- Li2HfO3 (C2/c): DFT-r2SCAN hole self-trapping energy 0.76 eV, depth of the hole polaron level 2.34 eV